| Formula | Space group | Functional | Result |
|---|---|---|---|
| monoclinic perovskite BiScO3 | - | r²SCAN | mean Bader charge (Bi) 1.88 e; mean Bader charge (Sc) 2.11 e; mean Bader charge (O) -1.33 e |
| Cs3RuOF5 | I4mm, no. 107 | r²SCAN shifted to the HSE06 gap | onset of direct absorption at 1 per μm 3.77 eV; theoretical onset above band gap 0.50 eV; onset of direct absorption at 10 per μm 5.77 eV; direct absorption at 589 nm 0.00 per μm; efficiency of an ideal solar cell 0.5 μm thick by direct absorption 0.3 % |